formula	case	method	remark	C_Q (e²qQ/h) of ⁶⁷Zn [MHz]	asymmetry η$_Q$ of the quadrupole coupling tensor
amorphous InGaZnO4 of low density (5.53 g/cm³)	Zn atom (bonded to 5 O at 1.93 to 2.14 Å), defect-free, quenched sample 6	r2SCAN	such values missed their lab check; a learned potential made the glass	17.2	0.67